Calculated properties

formula & case & functional & remark & molecular adsorption energy (negative if bound) [eV] \\
\hline
pristine Ru(0001) & HfCl4 adsorbed on a full inhibitor layer of butanoic acid (bound by nPrCOOH → C4H7O2* + ½ H2; 6.3 per nm²), less one molecule per cell,, surface cell area 1.57 nm² & optB88-vdW//r²SCAN+rVV10 & not checked against measurements & -0.46 \\